Computed values

Crystal	Case	Theory	Remark	Share of surface-reflected electrons that conserve k∥	Interband reflection probability of electrons
Ru/NiAl(110), CsCl-type substrate, one adsorbed Ru atom per cell	93 Å² surface cell	r2SCAN	not checked against measurements; a lower electronic state was found but not used	0.61	0.08
fcc Ir(100) with one surface Ir vacancy per cell	118 Å² surface cell	r2SCAN	not checked against measurements	0.69	0.28
Pd/Si-terminated Fe2P-type Pd2Si(0001) with one adsorbed H atom per cell	cut with its top layer 1.75 Å above the next (Pd/Si) layer, termination variant 1, 145 Å² surface cell	r2SCAN	not checked against measurements	0.86	0.20
fcc Cu(110) after random deposition of 3.7 Cl atoms per nm² and a subsequent anneal	mean of 2 samples, 108 Å² surface cell	r2SCAN	not checked against measurements	0.63	0.00
fcc Rh(110) with a single Cl adatom per supercell	123 Å² surface cell	r2SCAN	not checked against measurements	0.85	0.29
hcp Ru(10-11) with 7.6 × 10¹⁴ O atoms/cm², randomly deposited and annealed	mean of 2 samples, cut with its top layer 0.34 Å above the next, 105 Å² surface cell	r2SCAN	not checked against measurements	0.29	0.65
Si-terminated MnP-type NiSi(001) under a thin melt-quenched TiN layer	layer of 45 atoms per nm², mean of 2 samples, cut with its top layer 0.59 Å above the next (Ni) layer, 103 Å² surface cell	r2SCAN	not checked against measurements; a learned potential made the layer; the bare face reconstructs in this cell; so thin a layer can crystallize, which makes the result depend on the cell	0.46	0.41
bcc Mo(100) with one adsorbed Al atom per cell	159 Å² surface cell	r2SCAN	not checked against measurements; the bare face reconstructs in this cell	0.72	0.42
CsCl-type IrAl(110) with one adsorbed Ti atom per cell	101 Å² surface cell	r2SCAN	not checked against measurements; a wider cell would probably scatter more	0.90	0.06
MnP-type NiSi(010) + 7.9 F/nm² (random deposition, annealed)	mean of 2 samples, 114 Å² surface cell	r2SCAN	not checked against measurements	0.51	0.53
Si-terminated fluorite CoSi2(100) with one adsorbed N atom per cell	113 Å² surface cell	r2SCAN	not checked against measurements; the bare face reconstructs in this cell; includes a change of the whole surface's reconstruction	0.61	0.30
MnP-type PtSi with a smooth, uncontaminated (010) surface	134 Å² surface cell	r2SCAN	not checked against measurements	1	0.09
single Si atom adsorbed on the bcc W(100) surface in each periodic cell	161 Å² surface cell	r2SCAN	not checked against measurements; the bare face reconstructs in this cell	0.75	0.36
Al-terminated θ-CuAl2(110) with 8.0 F atoms per nm², deposited at random and annealed	mean of 2 samples, cut with its top layer 1.35 Å above the next (Al) layer, termination variant 1, 163 Å² surface cell	r2SCAN	not checked against measurements	0.42	0.40
RuAl(110) (CsCl structure) roughened with 0.5 ML of native adatoms randomly placed on lattice sites	mean of 2 samples, 101 Å² surface cell	r2SCAN	not checked against measurements; a lower electronic state was found but not used	0.36	0.45
thin melt-quenched TaN liner on bcc W(100)	layer of 44 atoms per nm², mean of 2 samples, 161 Å² surface cell	r2SCAN	not checked against measurements; a learned potential made the layer; the bare face reconstructs in this cell	0.43	0.35
face-centred cubic rhodium (100) surface beneath a thin melt-quenched tantalum layer	layer of 26 atoms per nm², mean of 2 samples, 116 Å² surface cell	r2SCAN	not checked against measurements; a learned potential made the layer; so thin a layer can crystallize, which makes the result depend on the cell	0.45	0.43
melt-quenched SiO<sub>2</sub> thin film on CsCl-type OsAl(110)	layer of 38 atoms per nm², mean of 2 samples, 102 Å² surface cell	r2SCAN	not checked against measurements; a learned potential made the layer; the bare face reconstructs in this cell	0.41	0.46
Si-terminated fluorite NiSi2(111) under a thin melt-quenched Al2O3 layer	layer of 50 atoms per nm², mean of 2 samples, cut with its top layer 0.78 Å above the next (Ni) layer, 151 Å² surface cell	r2SCAN	not checked against measurements; a learned potential made the layer	0.67	0.33
Pmmn Cu3Al(100) under a thin melt-quenched SiO2 layer	layer of 39 atoms per nm², mean of 2 samples, 92 Å² surface cell, with the a axis shorter than b	r2SCAN	not checked against measurements; a learned potential made the layer	0.54	0.44
Si-terminated fluorite NiSi2(111) under a thin melt-quenched TiN layer	layer of 44 atoms per nm², mean of 2 samples, cut with its top layer 0.78 Å above the next (Ni) layer, 151 Å² surface cell	r2SCAN	not checked against measurements; a learned potential made the layer; so thin a layer can crystallize, which makes the result depend on the cell	0.54	0.38
N/RhAl(110), CsCl-type substrate, one adsorbed N atom per cell	100 Å² surface cell	r2SCAN	not checked against measurements; a wider cell would probably scatter more	0.81	0.13
Si-terminated C54 TiSi2(010) with one adsorbed H atom per cell	cut with its top layer 0.72 Å above the next (Ti) layer, 163 Å² surface cell, with a the shortest axis and c the longest	r2SCAN	not checked against measurements; the bare face reconstructs in this cell	0.67	0.41
fcc Al(111) with a single Ta adatom per supercell	111 Å² surface cell	r2SCAN	not checked against measurements	0.49	0.07
O/RhSi(010), MnP-type substrate, one adsorbed O atom per cell	142 Å² surface cell	r2SCAN	not checked against measurements	0.73	0.46